First-principles data

- gas-phase reaction Pb(OH) → Pb + OH: a collision-limit estimate on ωB97M(2)//PBE0-D3(BJ) (remark: not checked against measurements; spin-orbit coupling is treated only roughly) log10 of an upper bound on the high-pressure rate constant in s⁻¹ (200 °C) -15.4, log10 of an upper bound on the high-pressure rate constant in s⁻¹ (300 °C) -10.1, log10 of an upper bound on the high-pressure rate constant in s⁻¹ (400 °C) -6.5
- the gas-phase reaction Te(tBu)2 → Te(tBu) + tBu: a collision-limit estimate on ωB97M-V//PBE0-D3(BJ) (remark: not checked against measurements; spin-orbit coupling is treated only roughly) log10 of an upper bound on the high-pressure rate constant in s⁻¹ (200 °C) -0.3, log10 of an upper bound on the high-pressure rate constant in s⁻¹ (300 °C) 3.3, log10 of an upper bound on the high-pressure rate constant in s⁻¹ (400 °C) 5.8
- the gas-phase reaction GaBr3(NCMe) → GaBr3 + MeCN, NCMe: acetonitrile: a collision-limit estimate on PBE0-D3(BJ) (remark: not checked against measurements) log10 of an upper bound on the high-pressure rate constant in s⁻¹ (200 °C) 8.8, log10 of an upper bound on the high-pressure rate constant in s⁻¹ (300 °C) 10.3, log10 of an upper bound on the high-pressure rate constant in s⁻¹ (400 °C) 11.4
- gas-phase reaction Co(CO)2(NO)(NMe3) → Co(CO)2(NO) + NMe3: a collision-limit estimate on ωB97M-V//PBE0-D3(BJ) (remark: not checked against measurements; spin-contaminated) log10 of an upper bound on the high-pressure rate constant in s⁻¹ (200 °C) 7.5, log10 of an upper bound on the high-pressure rate constant in s⁻¹ (300 °C) 9.6, log10 of an upper bound on the high-pressure rate constant in s⁻¹ (400 °C) 11.0
- gas-phase reaction Cr(nacnac)3 → Cr(nacnac)2 + nacnac, nacnac: N,N'-dimethyl-2,4-pentanediiminato: a collision-limit estimate on ωB97M-V//PBE0-D3(BJ) (remark: not checked against measurements) log10 of an upper bound on the high-pressure rate constant in s⁻¹ (200 °C) -9.7, log10 of an upper bound on the high-pressure rate constant in s⁻¹ (300 °C) -4.0, log10 of an upper bound on the high-pressure rate constant in s⁻¹ (400 °C) 0.0
- gas-phase reaction ReI3 → ReI2 + I: a collision-limit estimate on ωB97M-V//PBE0-D3(BJ) (remark: not checked against measurements) log10 of an upper bound on the high-pressure rate constant in s⁻¹ (200 °C) -5.4, log10 of an upper bound on the high-pressure rate constant in s⁻¹ (300 °C) -1.8, log10 of an upper bound on the high-pressure rate constant in s⁻¹ (400 °C) 0.8
- gas-phase reaction GeH2(thf) → GeH2 + THF, thf: tetrahydrofuran: a collision-limit estimate on CCSD(T)//PBE0-D3(BJ) (remark: not checked against measurements) log10 of an upper bound on the high-pressure rate constant in s⁻¹ (200 °C) 8.6, log10 of an upper bound on the high-pressure rate constant in s⁻¹ (300 °C) 10.0, log10 of an upper bound on the high-pressure rate constant in s⁻¹ (400 °C) 11.0
- gas-phase reaction Ag(EtCp) → Ag + EtCp: a collision-limit estimate on CCSD(T)//PBE0-D3(BJ) (remark: not checked against measurements) log10 of an upper bound on the high-pressure rate constant in s⁻¹ (200 °C) -0.1, log10 of an upper bound on the high-pressure rate constant in s⁻¹ (300 °C) 2.8, log10 of an upper bound on the high-pressure rate constant in s⁻¹ (400 °C) 4.8